Formula  System  Method  Remark  Result
Mo self-diffusion along the Σ3 (112)[1-10] symmetric tilt grain boundary in bcc Mo  -  RPBE  the same calculation in r2SCAN missed its lab check; may depend on the cell's width  activation energy for Mo self-interstitial migration along [1$\bar{1}$0] 1.03 eV
methylated amorphous SiO$_2$ with 2.8 Si-CH$_3$/nm² and 1.4 OH/nm² (model of SiOCH)  reaction OH* + nPrCOOH → C4H7O2* + H2O (nPrCOOH = butanoic acid), supercell area 1.45 nm², p$_{gas}$ = 10 Pa  transition-state theory on ωB97M-V//r2SCAN+rVV10  r2SCAN+rVV10 missed its lab check on sticking probabilities; one patch of a glass that a learned potential made; the slab may have a lower form  lg(r$_{net}$ / s⁻¹) per site, competing pathways excluded, T = 150 °C -0.8; lg(r$_{net}$ / s⁻¹) per site, competing pathways excluded, T = 250 °C -1.0; lg(r$_{net}$ / s⁻¹) per site, competing pathways excluded, T = 350 °C -1.1; lg(r$_{net}$ / s⁻¹) per site, competing pathways excluded, T = 450 °C -1.1